{"compound": "YPd6Sb", "space_group": "P4/mmm, #123", "method": "MACE-MPA-0 (machine-learned potential)", "formation energy [eV/atom]": -0.62}